initially bare TiN(100) after substitution of 1.4 N/nm² by O, 0.71 nm² surface cell by r²SCAN+rVV10 (remark: from a provisional projection) -> ⟨ICOHP⟩ of intact Ti–N back bonds, before modification, surface Ti sites taking up 1 added O -3.45 eV, final-state average ICOHP of the unbroken back bonds to N of surface Ti atoms having 1 added O neighbours -3.67 eV
β-Si$_{3}$N$_{4}$(0001) with surface densities of 6.0 nm⁻² NH$_{2}$ and 6.0 nm⁻² NH, following replacement of 6.0 nm⁻² NH$_{2}$ with Cl, 1.50 nm² surface cell by r²SCAN+rVV10 (remark: from a provisional projection) -> ⟨ICOHP⟩ of intact Si–N back bonds, before modification, surface Si sites taking up 1 added Cl -8.21 eV, final-state average ICOHP of the unbroken back bonds to N of surface Si atoms having 1 added Cl neighbours -8.18 eV